Calculated properties

Calculations on Ti_Si in β-silicon nitride (charge -1, spin 1/2, about Cs symmetry, nucleus: Ti with 4 N at 1.93 to 1.99 Å, part of the defect and with the most spin) with HSE06 (remark: transition-metal guests' couplings missed their lab check; the orbital term is left out, and may be large) yield an anisotropic HFCC b(⁴⁷Ti) in A∥ = A_iso + 2b of -15.3 MHz. Calculations on Ti_Si in sinoite (disilicon dinitride oxide) (charge -1, spin 1/2, about C1 symmetry, nucleus: Ti with 1 O at 1.84 Å and 3 N at 1.95 to 1.97 Å, part of the defect and with the most spin) with DD-PBE0 on HSE06 geometries (remark: transition-metal guests' couplings missed their lab check; the orbital term is left out, and may be large) yield an anisotropic HFCC b(⁴⁷Ti) in A∥ = A_iso + 2b of 15.7 MHz. Calculations on Hᵢ in rutile titanium dioxide (charge 0, spin 1/2, about C1 symmetry, nucleus: Ti with 6 O at 1.91 to 2.00 Å, 3.5 Å from the atom with the most spin) with HSE06 (remark: hardly checked against measurements for such a metal; the orbital term is left out, and may be large) yield an anisotropic HFCC b(⁴⁷Ti) in A∥ = A_iso + 2b of -0.53 MHz. With PBEsol on HSE06 geometries, we obtain for Ti_Si in 4H-silicon carbide (4H polytype, charge -1, spin 1/2, on the quasi-cubic site of Si, about C1 symmetry, nucleus: Ti with 4 C at 2.02 to 2.12 Å, part of the defect and with the most spin) (remark: transition-metal guests' couplings missed their lab check; not fully relaxed; sensitive to the k-mesh; the orbital term is left out, and may be large) an anisotropic HFCC b(⁴⁷Ti) in A∥ = A_iso + 2b of 8.42 MHz. Calculations on Ti_Hf in monoclinic hafnium oxide (P2₁/c) (charge +1, spin 1/2, about C1 symmetry, nucleus: Ti with 7 O at 1.88 to 2.24 Å, part of the defect, 2.07 Å from the atom with the most spin) with PBEsol on HSE06 geometries (remark: transition-metal guests' couplings missed their lab check; the orbital term is left out, and may be large) yield an anisotropic HFCC b(⁴⁷Ti) in A∥ = A_iso + 2b of -0.15 MHz. Calculations on Ti_Zr in monoclinic zirconia (charge +2, spin 1, about C1 symmetry, nucleus: Ti with 7 O at 1.89 to 2.17 Å, part of the defect, 2.11 Å from the atom with the most spin) with DD-PBE0 on HSE06 geometries (remark: transition-metal guests' couplings missed their lab check; a lower, rearranged state exists; the orbital term is left out, and may be large) yield an anisotropic HFCC b(⁴⁷Ti) in A∥ = A_iso + 2b of -0.09 MHz. Calculations on Ti_C in C (carbon) (Fd3̄m) (charge -1, spin 1/2, about D2d symmetry, nucleus: Ti with 12 C at 1.85 to 2.58 Å, part of the defect and with the most spin) with DD-PBE0 on HSE06 geometries (remark: transition-metal guests' couplings missed their lab check; the orbital term is left out, and may be large) yield an anisotropic HFCC b(⁴⁷Ti) in A∥ = A_iso + 2b of 11.6 MHz. With PBEsol on HSE06 geometries, we obtain for Ti on Ga's site in wurtzite GaN (P63mc) (charge 0, spin 1/2, about Cs symmetry, nucleus: Ti with 4 N at 1.99 to 2.04 Å, part of the defect and with the most spin) (remark: transition-metal guests' couplings missed their lab check; the orbital term is left out, and may be large) an anisotropic HFCC b(⁴⁷Ti) in A∥ = A_iso + 2b of 10.7 MHz.